First-principles data

HSE06 ΔSCF on r2SCAN+rVV10 geometries run on bixbyite (Ia-3) In2O3 with a hydroxylated (111) face carrying bridging OH at an areal density of 3.4 nm⁻², surface In atom (bonded to 5 O, and to O of the adsorbate; 1.4 Å below the adsorbate-free surface's top heavy atom) beside reacted acetylacetone (enol) (split into C5H7O2 (on In) and H (on O)), coverage = 0.56/nm2 (remark: other products may be lower) finished: In 3d5/2 binding energy shift relative to the substrate peak = 0.11 eV
PBEsol ΔSCF on r2SCAN+rVV10 geometries run on bare (110) face of InP, surface In atom (bonded to 3 P, and to Ru of the adsorbate; 0.2 Å below the adsorbate-free surface's top heavy atom) beside reacted RuO4 (split into O3Ru (on In and P) and O (on In and P)), coverage = 0.68/nm2 (remark: its lab check passed, but had no case like this; other products may be lower) finished: In 3d5/2 binding energy shift relative to the substrate peak = -0.44 eV